| Crystal | Space group | Functional | Remark | Result |
|---|---|---|---|---|
| MnTe5 | Cmmm | r2SCAN+rVV10 | - | volume per atom 30.6 A^3/atom |
| C4LaSr | C2/m | DFT-r2SCAN | - | lowest plasma energy ħω_p over all polarisations 2.65 eV; intermediate principal plasma energy normalized to the largest 0.84; solar absorption efficiency of a flat surface 51 %; visible light transmittance of a film 200 nm thick 34 %; −ε_1/ε_2 at 555 nm 0.00; 555 nm reflectivity 4 % |
| C8Cl4Mo2NO2 | Cmmm | r2SCAN+rVV10 | - | ΔH_f -0.67 eV atom⁻¹ |
| Na2CaMg3Al2S8 | P1 | DFT-r2SCAN | without LO-TO splitting | maximum zone-center phonon frequency (no LO-TO splitting) 462 cm⁻¹ |